Simulation summary

Calculations on orthorhombic yttrium indium nitride Y2InN (Cmcm, no. 63) with HISS yield a N(E) within ~0.2 eV of E_F of 0.613 states/eV per atom.
Calculations on rhombohedral intermetallic CaPd4Ga2Al (10-10) (R-3m, no. 166) (3.7 Å film) with HSE06 (remark: doubtful) yield a N(E) within ~0.2 eV of E_F of 0.279 states/eV per atom.
With GGA-PBEsol, we obtain for the (100) surface of TaNb2C3 (P4/nmm) (7.9 Å film) (remark: doubtful) a N(E) within ~0.2 eV of E_F of 0.456 states/eV per atom.
With r²SCAN+SOC, we obtain for monoclinic intermetallic La3IrPt (100) (C2/m, no. 12) (14.2 Å film) a N(E) within ~0.2 eV of E_F of 0.737 states/eV per atom.
With GGA-PBEsol, we obtain for tetragonal intermetallic MgNb2Ir3 (110) (P4/mmm, no. 123) (8.2 Å film) (remark: doubtful) a N(E) within ~0.2 eV of E_F of 0.809 states/eV per atom.
Calculations on BaZn2Si2 (I4/mmm) with LDA yield a N(E) within ~0.2 eV of E_F of 0.197 states/eV per atom.
With r²SCAN+SOC, we obtain for tetragonal intermetallic Sc2IrPt (110) (P4/mmm, no. 123) (6.8 Å film) (remark: doubtful) a N(E) within ~0.2 eV of E_F of 0.603 states/eV per atom.
With r²SCAN, we obtain for monoclinic platinum palladium telluride PtPdTe4 (110) (C2/m, no. 12) (4.0 Å film) a N(E) within ~0.2 eV of E_F of 0.654 states/eV per atom.
Calculations on the (100) surface of Pd7GaAs2 (I4/mmm) (5.9 Å film) with r²SCAN+SOC yield a N(E) within ~0.2 eV of E_F of 0.390 states/eV per atom.
With HSE06+D3(BJ), we obtain for trigonal AsP (P3m1, no. 156) a N(E) within ~0.2 eV of E_F of 0.064 states/eV per atom.
Calculations on orthorhombic PtSbSe (Pmn21, no. 31) with GGA-PBEsol yield a N(E) within ~0.2 eV of E_F of 0.500 states/eV per atom, a Hill shear modulus of 32.10 GPa, a polycrystalline Young's modulus (Hill) of 88.00 GPa, a Poisson's ratio ν_H in the Hill approximation of 0.370, a v_L (polycrystal) of 3.967 km s⁻¹ and a polycrystalline transverse sound velocity of 1.799 km s⁻¹.
Calculations on tetragonal intermetallic Fe6PtPdNi2 (P4mm, no. 99) with r²SCAN yield a N(E) within ~0.2 eV of E_F of 0.654 states/eV per atom, a spin polarization P close to the Fermi level of -59.52 % and a maximum spin magnetic moment on a single atom of 3.185 μB.